CHGNet 0.3.0 (machine-learned potential) gives ordered Hf₀.₅Ti₀.₅Si (No. 11) ((001) plane strained biaxially by -0.8%) a strain energy per atom of 0.877 meV per atom and an avg. in-plane stress (+ = tension) of -1.141 GPa.